Simulation summary

When gaseous SiMe2(OEt)⁻ (singlet, anion of: ethoxodimethylsilicon) is calculated with ωB97X-D3(BJ), the shortest Si-C distance (center to ligand) is 1.936 Å, the longest Si-C distance (center to ligand) is 1.947 Å, the Si-O distance is 1.759 Å, the C-Si-C angle is 97 degrees, the smallest C-Si-O angle is 96 degrees and the largest C-Si-O angle is 99 degrees.
We ran ωB97X-D3(BJ) on gaseous SiMe2(OH) (name: hydroxodimethylsilicon) and found that its shortest Si-C distance (center to ligand) is 1.871 Å, its longest Si-C distance (center to ligand) is 1.882 Å, its Si-O distance is 1.666 Å, its C-Si-C angle is 111 degrees, its smallest C-Si-O angle is 105 degrees and its largest C-Si-O angle is 111 degrees.
We ran ωB97X-D3(BJ) on gaseous SiCpH (name: (cyclopentadienyl)hydridosilicon) and found that its shortest Si-C distance (center to ligand) is 2.099 Å, its longest Si-C distance (center to ligand) is 2.961 Å, its Si-H distance (center to ligand) is 1.542 Å and its Cp-Si-H angle is 119 degrees.
When gaseous SiMe3(iPr-amd) (iPr-amd: N,N'-diisopropylacetamidinato) is calculated with PBE0-D3(BJ), the shortest Si-C distance (centre to ligand) is 1.871 Å, the longest Si-C distance (centre to ligand) is 1.885 Å, the shortest Si-N distance (centre to ligand) is 1.792 Å, the longest Si-N distance (centre to ligand) is 2.658 Å, the intrinsic atomic orbital charge on the central Si is 1.26 e and the Bader charge on the central Si is 2.91 e.
We ran ωB97X-D3(BJ) on gaseous SiMe(vinyl)⁻ (doublet, anion of: methyl(vinyl)silicon) and found that its shortest Si-C distance (center to ligand) is 1.879 Å, its longest Si-C distance (center to ligand) is 1.953 Å and its C-Si-C angle is 99 degrees.
We ran ωB97X-D3(BJ) on gaseous SiCpCl2⁻ (singlet, anion of: dichloro(cyclopentadienyl)silicon) and found that its shortest Si-C distance (center to ligand) is 2.038 Å, its longest Si-C distance (center to ligand) is 3.426 Å, its Si-Cl distance (center to ligand) is 2.217 Å, its Cl-Si-Cl angle is 96 degrees and its Cl-Si-Cp angle is 111 degrees.
We ran ωB97X-D3(BJ) on gaseous Si(allyl)(OMe)3 (name: (allyl)trimethoxysilane) and found that its shortest Si-C distance (center to ligand) is 1.861 Å, its longest Si-C distance (center to ligand) is 3.722 Å, its shortest Si-O distance (center to ligand) is 1.630 Å, its longest Si-O distance (center to ligand) is 1.645 Å, its smallest O-Si-O angle is 106 degrees and its largest O-Si-O angle is 112 degrees.
When gaseous SiCpF3⁻ (doublet, anion of: (cyclopentadienyl)trifluorosilane) is calculated with ωB97X-D3(BJ) (remark: the ion is at best metastable), the shortest Si-C distance (center to ligand) is 2.195 Å, the longest Si-C distance (center to ligand) is 3.623 Å, the shortest Si-F distance (center to ligand) is 1.644 Å, the longest Si-F distance (center to ligand) is 1.669 Å, the smallest Cp-Si-F angle is 106 degrees and the largest Cp-Si-F angle is 144 degrees.
We ran r2SCAN on SiC [P63mc, No. 186] (4H polytype, in shear on (10-11) along [-12-10], other stresses relaxed) and found that its shortest Si-C distance (among the unstrained crystal's neighbours, at the highest stress) is 1.8 Å and its longest Si-C distance (among the unstrained crystal's neighbours, at the highest stress) is 2.04 Å.
We ran ωB97X-D3(BJ) on gaseous SiMe3Et⁺ (doublet, cation of: ethyltrimethylsilane) and found that its shortest Si-C distance (center to ligand) is 1.840 Å, its longest Si-C distance (center to ligand) is 2.221 Å, its smallest C-Si-C angle is 100 degrees and its largest C-Si-C angle is 117 degrees.
We ran ωB97X-D3(BJ) on gaseous SiMe2(OMe)⁻ (singlet, anion of: methoxodimethylsilicon) and found that its shortest Si-C distance (center to ligand) is 1.934 Å, its longest Si-C distance (center to ligand) is 1.949 Å, its Si-O distance is 1.758 Å, its C-Si-C angle is 97 degrees, its smallest C-Si-O angle is 96 degrees and its largest C-Si-O angle is 99 degrees.
We ran ωB97X-D3(BJ) on gaseous SiCpF⁺ (doublet, cation of: (cyclopentadienyl)fluorosilicon) and found that its shortest Si-C distance (center to ligand) is 2.058 Å, its longest Si-C distance (center to ligand) is 2.198 Å, its Si-F distance is 1.588 Å and its Cp-Si-F angle is 138 degrees.